Calculated properties

dissociation of Mo(NH3)(CO)4* into Mo(CO)4* and NH3* on Mo/N-terminated β-Mo2N(001)
functional: harmonic transition-state theory on rev-vdW-DF2
remark: this method missed its lab check on barriers; a bond is so stretched that an adsorbate may be little more than its pieces; a ligand is bound by another atom than usual; the program warned about an electronic state; only an estimate, as no saddle converged
log10 of the backward rate constant in s⁻¹ (300 °C, per site at unit coverages): 8.5

elementary step CH3CH(CH2)CH3* → CH3C(CH2)CH3* + H* on the Al-terminated (001) surface of θ-phase CuAl2 at a preadsorbed N coverage of 8.2 nm⁻², slab cell with a surface area of 1.46 nm²
functional: harmonic transition-state theory on r²SCAN+rVV10//rev-vdW-DF2
remark: the same calculation in rev-vdW-DF2 missed its lab check on clean surfaces' barriers; the surface itself rearranges; the layer rearranges into a higher form than its reference, and a lower one may exist; the layer rearranges into a lower form than its reference; the layer has a lower arrangement that the search missed; the search may have missed a lower arrangement of the layer; may include a further rebuilding of the surface
log10 of the backward rate constant in s⁻¹ (300 °C, per site at unit coverages): 4.3

decomposition of CO2* to CO* + O* on Ni/Si-terminated NiSi(111) preloaded with 8.6 CO/nm², slab cell with a surface area of 1.16 nm²
functional: harmonic transition-state theory on optB88-vdW//rev-vdW-DF2
remark: the same calculation in rev-vdW-DF2 missed its lab check on clean surfaces' barriers; the layer rearranges into a higher form than its reference, and a lower one may exist; the surface itself rearranges
log10 of the backward rate constant in s⁻¹ (300 °C, per site at unit coverages): 6.3

H2(ads) → 2 H(ads) on Mo(321) covered with 3.0 (CH3)3CN nm⁻², slab cell with a surface area of 1.67 nm²
functional: harmonic transition-state theory on r²SCAN+rVV10//rev-vdW-DF2
remark: the same calculation in rev-vdW-DF2 missed its lab check on clean surfaces' barriers; the layer has a lower arrangement that the search missed; the layer rearranges into a higher form than its reference, and a lower one may exist; the search may have missed a lower arrangement of the layer
log10 of the backward rate constant in s⁻¹ (300 °C, per site at unit coverages): -1.4
log10 of the reaction probability per collision from the gas (300 °C, if the layer doesn't block it): -0.2

the reaction HCOOH* → HCO* + OH* on Ru(0001) precovered with 1.9 (MeCp) per nm², 1.59 nm² cell
functional: harmonic transition-state theory on optB88-vdW//rev-vdW-DF2
remark: the same calculation in rev-vdW-DF2 missed its lab check on clean surfaces' barriers; an adsorbed state may be short-lived
log10 of the backward rate constant in s⁻¹ (300 °C, per site at unit coverages): 3.9

reaction ScBr3* + Si* → ScBr2* + SiBr* on Sc/Si-terminated ScSi(010) (axes c < a < b)
functional: harmonic transition-state theory on rev-vdW-DF2
remark: this method missed its lab check on barriers; an adsorbate has partly split
log10 of the backward rate constant in s⁻¹ (300 °C, per site at unit coverages): 11.4

reaction RhCp(CO)2* → Rh(cyclo[CCHCHCHCH])(CO)2* + H* on Rh(211)
functional: harmonic transition-state theory on rev-vdW-DF2
remark: this method missed its lab check on barriers; an adsorbate's ring lies on the surface, and has nearly left its metal; the barrier may be too low, as DFT didn't follow the whole path; it probably has a faster way to split
log10 of the backward rate constant in s⁻¹ (300 °C, per site at unit coverages): 8.9

reaction Si2H6* → SiH3SiH2* + H* on Si-terminated tetragonal WSi2(112) precovered with 4.8 CH3 per nm², slab cell with a surface area of 1.24 nm²
functional: harmonic transition-state theory on RPBE//rev-vdW-DF2
remark: the layer rearranges into a higher form than its reference, and a lower one may exist
log10 of the backward rate constant in s⁻¹ (300 °C, per site at unit coverages): 9.7

the reaction MoOBr* → MoBr* + O* on Si-terminated Mo3Si(110) precovered with 17.7 Si per nm², 1.35 nm² cell
functional: harmonic transition-state theory on RPBE//rev-vdW-DF2
remark: the surface itself rearranges; an adsorbed state may be short-lived; the saddle has no imaginary mode on a rigid slab; the search may have missed a lower arrangement of the layer
log10 of the backward rate constant in s⁻¹ (300 °C, per site at unit coverages): 0.3

the reaction CH3CH(CH2)O* → CH3CHCH2* + O* on Si/Ti-terminated Ti5Si3(0001)
functional: harmonic transition-state theory on RPBE//rev-vdW-DF2
remark: the program warned about an electronic state; an adsorbed atom has sunk below the surface; no saddle, as the path falls straight to the products
log10 of the backward rate constant in s⁻¹ (300 °C, per site at unit coverages): -7.0

Ta(CH3O)5(NH2)* dissociation into Ta(CH3O)4(NH2)* + CH3O* on the nitrogen-terminated (10-11) surface of ε-TaN
functional: harmonic transition-state theory on r²SCAN+rVV10//rev-vdW-DF2
remark: the same calculation in rev-vdW-DF2 missed its lab check on barriers; a bond is so stretched that an adsorbate may be little more than its pieces; an earlier saddle may be higher; no saddle was found on the path
log10 of the backward rate constant in s⁻¹ (300 °C, per site at unit coverages): -7.1

the reaction SiH3Cl* → SiH3* + Cl* on Si-terminated TaSi2(10-12) precovered with 6.5 I per nm², 1.53 nm² cell
functional: harmonic transition-state theory on rev-vdW-DF2
remark: this method missed its lab check on clean surfaces' barriers; the surface itself rearranges; the layer rearranges into a higher form than its reference, and a lower one may exist; an adsorbed state may be short-lived; the barrier may be far too high, as the path may not begin at the reactant's lowest pose; the search may have missed a lower arrangement of the layer
log10 of the backward rate constant in s⁻¹ (300 °C, per site at unit coverages): 6.4

reaction SiH2I2* → SiHI2* + H* on Si-terminated tetragonal MoSi2(112) precovered with 4.0 PF3 per nm², slab cell with a surface area of 1.24 nm²
functional: harmonic transition-state theory on rev-vdW-DF2
remark: this method missed its lab check on clean surfaces' barriers; the surface itself rearranges; the layer rearranges into a lower form than its reference; an adsorbed state may be short-lived; the layer has a lower arrangement that the search missed; the search may have missed a lower arrangement of the layer; only an estimate, as no saddle converged; may be too fast, as any rise to the separated fragments isn't counted
log10 of the backward rate constant in s⁻¹ (300 °C, per site at unit coverages): -6.6

reaction SiH2Cl2* → SiH2Cl* + Cl* on Si-terminated PtSi(011) (axes b < a < c) precovered with 6.3 Cl per nm², slab cell with a surface area of 1.58 nm²
functional: harmonic transition-state theory on optB88-vdW//rev-vdW-DF2
remark: the same calculation in rev-vdW-DF2 missed its lab check on clean surfaces' barriers; the layer rearranges into a higher form than its reference, and a lower one may exist; the surface itself rearranges; the barrier may be too high, as the path starts above the reactants' lowest state
log10 of the backward rate constant in s⁻¹ (300 °C, per site at unit coverages): -1.3

H loss from adsorbed Si3H8 to give SiH3SiHSiH3* and H* on the Co/Si termination of CoSi(100) after preadsorption of 8.5 Cl atoms nm⁻², slab cell with a surface area of 1.17 nm²
functional: harmonic transition-state theory on rev-vdW-DF2
remark: this method missed its lab check on clean surfaces' barriers; the surface itself rearranges; the layer rearranges into a higher form than its reference, and a lower one may exist; the barrier may be too low, as DFT didn't follow the whole path
log10 of the backward rate constant in s⁻¹ (300 °C, per site at unit coverages): 5.0
log10 of the reaction probability per collision from the gas (300 °C, if the layer doesn't block it): -14.3

reaction IrCl* → Ir* + Cl* on Al/Ir-terminated IrAl(110) precovered with 6.8 Al(CH3) per nm², slab cell with a surface area of 1.02 nm²
functional: harmonic transition-state theory on r²SCAN+rVV10//rev-vdW-DF2
remark: the same calculation in rev-vdW-DF2 missed its lab check on clean surfaces' barriers; the layer rearranges into a higher form than its reference, and a lower one may exist; an adsorbed state may be short-lived; only an estimate, as no saddle converged
log10 of the backward rate constant in s⁻¹ (300 °C, per site at unit coverages): 11.0

reaction SiH2Cl2* → SiH2Cl* + Cl* on Si-terminated MnP-type RhSi(011) (axes b < a < c) precovered with 8.8 Cl per nm², slab cell with a surface area of 1.58 nm²
functional: harmonic transition-state theory on r²SCAN+rVV10//rev-vdW-DF2
remark: the same calculation in rev-vdW-DF2 missed its lab check on clean surfaces' barriers; the layer rearranges into a higher form than its reference, and a lower one may exist; an adsorbed state may be short-lived
log10 of the backward rate constant in s⁻¹ (300 °C, per site at unit coverages): -3.2

the reaction SiH3CH3* → SiH2CH3* + H* on Si-terminated C54-TiSi2(111) precovered with 1.7 C6H6 per nm², 1.82 nm² cell
functional: harmonic transition-state theory on rev-vdW-DF2
remark: this method missed its lab check on clean surfaces' barriers
log10 of the backward rate constant in s⁻¹ (300 °C, per site at unit coverages): 9.0

F loss from SiClF3* to give SiClF2* and F* on the Si-terminated (210) facet of HfSi (axis convention b < c < a)
functional: harmonic transition-state theory on RPBE//rev-vdW-DF2
remark: DFT didn't follow the whole path
log10 of the backward rate constant in s⁻¹ (300 °C, per site at unit coverages): -1.1
log10 of the reaction probability per collision from the gas (300 °C): -9.0

Pt(CH3)(CO)2* dissociation into Pt(CO)2* and CH3* on Pt(111)
functional: harmonic transition-state theory on rev-vdW-DF2
remark: this method missed its lab check on barriers; the barrier may be too low, as DFT didn't follow the whole path; an earlier saddle may be higher
log10 of the backward rate constant in s⁻¹ (300 °C, per site at unit coverages): 6.3

reaction IrCp(CO)2* + O* → Ir(CO)2* + cyclo[CH(O)CHCHCHCH]* on Ir(100)
functional: harmonic transition-state theory on rev-vdW-DF2
remark: this method missed its lab check on barriers; a much lower path may exist
log10 of the backward rate constant in s⁻¹ (300 °C, per site at unit coverages): 1.1

the reaction Al(CH3)2* + NiCl2* → Al(CH3)2Cl* + NiCl* on Ni(111)
functional: harmonic transition-state theory on rev-vdW-DF2
remark: this method missed its lab check on barriers; a bond is so stretched that an adsorbate may be little more than its pieces; a pose with a barely broken bond is lower; only an estimate, as no saddle converged
log10 of the backward rate constant in s⁻¹ (300 °C, per site at unit coverages): 11.7

surface step Al(C2H5)3* + RuCl2(CO)3* → Al(C2H5)3Cl* + RuCl(CO)3* on the Al/Ru-terminated (110) face of RuAl
functional: harmonic transition-state theory on RPBE//rev-vdW-DF2
remark: a bond is so stretched that an adsorbate may be little more than its pieces; the barrier may be too low, as DFT didn't follow the whole path
log10 of the backward rate constant in s⁻¹ (300 °C, per site at unit coverages): 4.7

the reaction SiH4* + Cl* → SiH3* + HCl* on Si-terminated CoSi2(111) precovered with 9.9 Cl per nm², 1.12 nm² cell
functional: harmonic transition-state theory on rev-vdW-DF2
remark: this method missed its lab check on clean surfaces' barriers; the surface itself rearranges; the layer rearranges into a lower form than its reference; an adsorbed state may be short-lived; the layer has a lower arrangement that the search missed; the barrier may be too high, as the path starts above the reactants' lowest state; the layer rearranges into a higher form than its reference, and a lower one may exist; may include a further rebuilding of the surface
log10 of the backward rate constant in s⁻¹ (300 °C, per site at unit coverages): -4.3

reaction chain-C6* → CCCCC* + C* on Al/Co-terminated CoAl(110), chain-C6: a chain of bare carbon atoms
functional: harmonic transition-state theory on optB88-vdW//rev-vdW-DF2
remark: the same calculation in rev-vdW-DF2 missed its lab check on barriers
log10 of the backward rate constant in s⁻¹ (300 °C, per site at unit coverages): 0.9

reaction SiBrCl3* → SiCl3* + Br* on Si-terminated ZrSi2(021) (axes c < a < b)
functional: harmonic transition-state theory on RPBE//rev-vdW-DF2
remark: DFT didn't follow the whole path
log10 of the backward rate constant in s⁻¹ (300 °C, per site at unit coverages): -4.0
log10 of the reaction probability per collision from the gas (300 °C): -12.2

reaction Zr(N(CH3)2)3(Cp)* + H* → Zr(N(CH3)2)3* + CpH* on Al-terminated D023-ZrAl3(110)
functional: harmonic transition-state theory on RPBE//rev-vdW-DF2
remark: a lower path, on which other bonds change too, may exist
log10 of the backward rate constant in s⁻¹ (300 °C, per site at unit coverages): -7.9